| Compound | Space group | System | Theory | Remark | Unstable SFE with both in-plane and out-of-plane relaxation [mJ/m²] |
|---|---|---|---|---|---|
| gallium monoarsenide | F-43m | slip by 1/2[1-10] on the (111) plane, shuffle plane, 2% in-plane biaxial compression | PBEsol on r2SCAN geometries | not checked against measurements | 998 |
| CdSe | P63mc | slip by 1/3[-1-123] on (11-22), between atomic planes 1.39 Å apart | HSE06 on r2SCAN geometries | not checked against measurements | 751 |